formula  symmetry  functional  density of states within about 0.2 eV of the Fermi level [states/eV per atom]
HgCuAg  Imma, #74  DFT-PBEsol  0.310